Computed values

When Cd5S2Se3 in R-3m, no. 166 is calculated with PBEsol, the density of states within about 0.2 eV of the Fermi level is 0.195 states/eV per atom.